First-principles data

Task: estimate the PBE0@PBE result for rhombohedral B2AsSb (space group R3m) (-3% uniaxial strain along [0001]).
Answer: calculated minimum vertical band gap 2.626 eV

In the lab, unstrained CdBr2 (R-3m) shows a band gap of 4.5 eV.
Q: What does HSE06@PBE give for CdCl2-type cadmium dibromide (space group R-3m) (-1.2% biaxial strain in the (0001) plane)?
A: The calculated minimum vertical band gap is 3.994 eV.